(110) NaCaP surface (F-43m), 4.7 Å film by TASK => calculated bandgap 2.73 eV